HSE06 hybrid DFT run on Pt5Ge in C2/m, monoclinic finished: calculated band-gap energy = 0.0 eV
HSE06 hybrid DFT run on Ge3Te4 in R-3m finished: calculated band-gap energy = 0.0 eV
HSE06 hybrid DFT run on KCdSbBr3Cl3 in P1, triclinic finished: calculated band-gap energy = 3.9 eV
DFT (PBEsol) run on BaInSb in P3m1, trigonal finished: calculated band-gap energy = 0.3 eV
DFT-LDA run on Hf3Te2 in I4/mmm, tetragonal, (001) biaxial strain, ε = -0.75% finished: calculated band-gap energy = 0.0 eV
HSE06 hybrid DFT run on WVC2 in P31m finished: calculated band-gap energy = 0.0 eV
HSE06 hybrid DFT run on MgCu2GeTe4 in I-42m, at 4 GPa finished: calculated band-gap energy = 1.0 eV
optB88-vdW run on NbW3S8 in C2/m, monoclinic finished: calculated band-gap energy = 0.0 eV